DFT results

[r²SCAN] HfZn3 (space group Cmcm), (110) surface: E_vac − E_F = 4.32 eV
[r2SCAN+DMFT at 600 K with a fixed double counting, paramagnetic] Ti₂(CN₂)₃ (space group P6₃22, no. 182), double counting: fixed, bands: r2scan, kelvin: 600: paramagnetic DMFT band gap = 0.0 eV
[GGA-PBEsol] Pd₃TiS₄ (palladium titanium sulfide) (space group Pm3̄n, no. 223): ρ = 6.02 g/cc, E_compound − E_competing phases = 247 meV atom⁻¹, DOS at E_F = 0.97 per eV per atom
[r²SCAN] Mn₂₂IrB₆ (manganese iridium boride) (space group Fm3̄m, no. 225), (100) facet: surface energy per unit area = 2.37 J m⁻²
[r²SCAN] Rb-Ag-Bi compound Rb₃Ag₃Bi₂ (space group R3̄m, no. 166): cell volume per atom = 35.2 Å³ per atom
[r²SCAN] Sr₂InSbO₆ (space group P2₁/c, no. 14): enthalpy of formation = -2.42 eV/atom
[r²SCAN] Na5PI2 (space group R-3m), (10-17) surface (remark: may be polar): surface energy per unit area = 0.27 J m⁻²
[r²SCAN] HfO2 (space group P42/nmc): bulk elastic modulus = 201 GPa; vs experiment: HfO2 (PbCl2 type, Pnma): bulk modulus = 340 GPa